{"compound": "In0.25Ga0.75N(10-10) surface without adsorbates", "system": "reaction Ga(CH3)3(g) → Ga(CH3)2* + CH3* (dissociative adsorption; Ga(CH3)2 goes to the N atom and CH3 to the Ga atom) at two bonded surface atoms (bare Ga and bare N), surface cell area 1.39 nm²", "method": "r2SCAN+rVV10", "remark": "one random arrangement of the alloy", "Ga-N bond length of the newly formed bond in the product [Å]": 1.90, "C-Ga bond length of the newly formed bond in the product [Å]": 1.97}
{"compound": "otherwise H-covered AlN(0001)", "system": "reaction GaCl3(g) + NH2* → NH(GaCl2)* + HCl(g) (exchange with a surface group; the two bonds swap partners) at a surface Al atom, H on three top atoms in four, a neighbouring Al bears H, 1.00 nm² cell", "method": "r2SCAN+rVV10", "remark": "the surface rearranged as it relaxed", "Ga-N bond length of the newly formed bond in the product [Å]": 1.82}